Simulation summary

Task: estimate the G0W0 from r2SCAN + r2SCAN relaxation energies result for Bi replacing Si (Bi_Si) in beta-Si3N4 (remark: spin-orbit coupling matters here, and is left out; an unsure finite-size correction; the host's gap may be too narrow; not converged with the cell's size; not checked against measurements).
Answer: trap level Et − Ev (2-/3-) 5.51 eV

Q: What does dielectric-dependent range-separated hybrid r2SCAN give for substitutional vanadium at the Mo site with an adjacent H adatom in free-standing monolayer 2H-MoS2 (remark: such values missed their lab check)?
A: The trap level Et − Ev (+/0) is 0.14 eV, the trap depth Ec − Et (+/0) is 2.61 eV, the ε(+1/0) − E_vac is -6.52 eV, the trap level Et − Ev (0/-) is 2.54 eV, the trap depth Ec − Et (0/-) is 0.22 eV and the ε(0/-1) − E_vac is -4.12 eV.

Task: estimate the DFT-HSE06 result for N replacing Se (N_Se) in orthorhombic GeAsSe (#52) (remark: not checked against measurements).
Answer: trap level Et − Ev (+/0) 0.57 eV, trap depth Ec − Et (+/0) 1.74 eV, trap level Et − Ev (0/-) 0.82 eV and trap depth Ec − Et (0/-) 1.49 eV

Task: estimate the r2SCAN+rVV10 with HSE06 band edges result for In replacing W (In_W) in 2H-WSe2 (#194) (remark: this method missed its lab check).
Answer: trap level Et − Ev (0/-) 0.64 eV, trap depth Ec − Et (0/-) 0.87 eV, trap level Et − Ev (-/2-) 1.11 eV and trap depth Ec − Et (-/2-) 0.39 eV

Q: What does r2SCAN with HSE06 band edges + a hydrogenic model with r2SCAN's band mass give for Zr replacing In (Zr_In) in InN (remark: an unsure finite-size correction; less sure for a partly filled d or f shell; this method missed its lab check)?
A: The trap level Et − Ev (+/0) is 0.67 eV and the trap depth Ec − Et (+/0) is 0.01 eV.

Task: estimate the DFT-HSE06 result for In replacing Si (In_Si) in sinoite (Si2ON2) (remark: a lower state may be missing; the host's gap may be too narrow; not checked against measurements).
Answer: trap level Et − Ev (+/0) 0.18 eV, trap depth Ec − Et (+/0) 6.41 eV, trap level Et − Ev (0/-) 0.82 eV, trap depth Ec − Et (0/-) 5.78 eV, trap level Et − Ev (-/3-) 5.74 eV and trap depth Ec − Et (-/3-) 0.86 eV

Q: What does r2SCAN+rVV10 give for interstitial vanadium inside the layer in free-standing monolayer 2H-MoSe2 (remark: such values missed their lab check)?
A: The trap level Et − Ev (+/0) is 0.86 eV, the trap depth Ec − Et (+/0) is 0.71 eV, the ε(+1/0) − E_vac is -4.72 eV, the trap level Et − Ev (0/-) is 1.67 eV, the trap depth Ec − Et (0/-) is -0.10 eV and the ε(0/-1) − E_vac is -3.91 eV.

Q: What does DFT-r2SCAN give for Mg replacing Si (Mg_Si) in 4H-SiC (at the k site of Si, total magnetic moment 1 μ_B for q = -1 and 0 μ_B for q = -2) (remark: this method missed its lab check)?
A: The trap level Et − Ev (-/2-) is 0.88 eV and the trap depth Ec − Et (-/2-) is 1.73 eV.